First-principles data

* HgZn<sub>2</sub>S<sub>2</sub>Se (space group R3m, #160), neutral S<sub>i</sub>, 24-atom cell, chemical potentials of the pure elements: MACE-MPA-0 (machine-learned potential) formation energy 2.1 eV
* AgCu7 (space group P2/m), neutral Ag vacancy, 32-atom cell, Cu-rich: PBEsol formation energy 1.1 eV
* ordered CsBr<sub>0.6</sub>I<sub>0.4</sub> (space group C2/m, #12), neutral V<sub>Br</sub> (5-fold site), 30-atom cell, chemical potentials of the pure elements: r²SCAN formation energy 4.3 eV
* Ga4AsSb3 (space group P-4m2), neutral Sb-on-Ga antisite (next to 2 As and 2 Sb), 32-atom cell, from the pure elements: r²SCAN formation energy 2.1 eV